crystal	space group	system	method	result
monoclinic Ir2Rh2Cu	Cm	under 10 GPa pressure	HISS	density of states within about 0.2 eV of the Fermi level 0.683 states/eV per atom
tetragonal W2IrCo	P4/mmm	lattice parameters set to W2IrRh values	r2SCAN+SOC	density of states within about 0.2 eV of the Fermi level 0.584 states/eV per atom; mean Fermi velocity 5.062 10⁵ m/s